## dissociation of adsorbed H2 into 2 adsorbed H on Ir(211) precovered with 2.2 MeCp per nm², A = 1.82 nm²
r2SCAN+rVV10//rev-vdW-DF2 results
remark: the same calculation in rev-vdW-DF2 missed its lab check on clean surfaces' barriers; the barrier may be too high, as the path starts above the reactants' lowest state; the saddle is mainly another motion than the bond's breaking; the clean surface's value is doubtful; the clean surface's cell may differ in width
ΔETS relative to the clean surface (gas-phase reference for both): 0.34 eV

## HCHO(ads) → CH2(ads) + O(ads) on Ru(0001) with 1.3 nm⁻² of preadsorbed 1,5-cyclooctadiene, 1.59 nm² cell, cod: 1,5-cyclooctadiene
RPBE//rev-vdW-DF2 results
remark: the clean surface's cell may differ in width
ΔETS relative to the clean surface (gas-phase reference for both): 0.04 eV

## surface reaction HCOOH* → COOH* + H* over Mo(110) in the presence of 2.3 adsorbed acac groups per nm², 1.75 nm² cell, acac: acetylacetonate
optB88-vdW//rev-vdW-DF2 results
remark: the same calculation in rev-vdW-DF2 missed its lab check on clean surfaces' barriers; the layer has a lower arrangement that the search missed; the saddle is mainly another motion than the bond's breaking; the clean surface's cell may differ in width
ΔETS relative to the clean surface (gas-phase reference for both): 0.20 eV

## reaction SiCH3* → CH3* + Si* on Si-terminated IrSi(011) (axes b < a < c) precovered with 12.7 Si per nm², A = 1.57 nm²
RPBE//rev-vdW-DF2 results
ΔETS relative to the clean surface (gas-phase reference for both): 0.93 eV

## AlI3* dissociation to AlI2* and I* on the Al/Ir-terminated IrAl(110) surface with 15.6 preadsorbed Ir atoms per nm², A = 1.02 nm²
rev-vdW-DF2 results
remark: this method missed its lab check on clean surfaces' barriers; the clean surface's value is doubtful
ΔETS relative to the clean surface (gas-phase reference for both): -0.21 eV

## the reaction Co(Me-amd)2* → Co(CH3NC(CH3)NCH2)(Me-amd)* + H* on Co/Si-terminated CoSi(100) precovered with 3.8 I per nm², 1.56 nm² cell, Me-amd: N,N'-dimethylacetamidinate
RPBE//rev-vdW-DF2 results
remark: the barrier may be far too high, as the path may not begin at the reactant's lowest pose; the search may have missed a lower arrangement of the layer; the clean surface was searched harder than the layer; it binds differently on the clean surface
ΔETS relative to the clean surface (gas-phase reference for both): 2.31 eV

## elementary step AlH(CH3)2* → AlH(CH3)* + CH3* over Al/Ni-terminated NiAl(110) at an iPr-dad precoverage of 1.2 per nm², 1.64 nm² cell, iPr-dad: 1,4-diisopropyl-1,4-diazabutadiene
rev-vdW-DF2 results
remark: this method missed its lab check on clean surfaces' barriers; the clean surface's cell may differ in width
ΔETS relative to the clean surface (gas-phase reference for both): 0.11 eV

## splitting of SiH3N(CH3)2* into N(CH3)2* and SiH3* on the silicon-terminated (110) face of Mo3Si already carrying 7.4 adsorbed bromine atoms per square nanometer, A = 1.35 nm²
r2SCAN+rVV10//rev-vdW-DF2 results
remark: the same calculation in rev-vdW-DF2 missed its lab check on clean surfaces' barriers; it binds differently on the clean surface
ΔETS relative to the clean surface (gas-phase reference for both): 3.65 eV

## reaction H2* → 2 H* on Ru/Si-terminated CsCl-type RuSi(110) precovered with 6.2 P per nm², A = 0.97 nm²
rev-vdW-DF2 results
remark: this method missed its lab check on clean surfaces' barriers; it binds differently on the clean surface
ΔETS relative to the clean surface (gas-phase reference for both): 0.88 eV

## CH3CH2OH* dissociation to CH3CH2O* and H* on the Rh(111) surface with 1.9 preadsorbed EtCp ligands per nm², A = 1.57 nm²
r2SCAN+rVV10//rev-vdW-DF2 results
remark: the same calculation in rev-vdW-DF2 missed its lab check on clean surfaces' barriers; the slab's lower magnetic state isn't used; it binds differently on the clean surface; the clean surface's cell may differ in width
ΔETS relative to the clean surface (gas-phase reference for both): 0.05 eV

## the reaction NiCp(NO)* → Ni(Cp)* + NO* on Ni-terminated δ-Ni2Si(100) (axes b < a < c) precovered with 13.4 Si per nm², 1.05 nm² cell
rev-vdW-DF2 results
remark: this method missed its lab check on clean surfaces' barriers; it binds differently on the clean surface
ΔETS relative to the clean surface (gas-phase reference for both): 0.18 eV

## Si3H8* → SiH3SiH2SiH2* + H* on a NiSi(111) slab (Ni/Si-terminated) with a preadsorbed EtCp coverage of 1.9 nm⁻², A = 1.54 nm²
r2SCAN+rVV10//rev-vdW-DF2 results
remark: the same calculation in rev-vdW-DF2 missed its lab check on clean surfaces' barriers; a lower path, on which other bonds change too, may exist; the clean surface's value is doubtful; the clean surface's cell may differ in width
ΔETS relative to the clean surface (gas-phase reference for both): 0.69 eV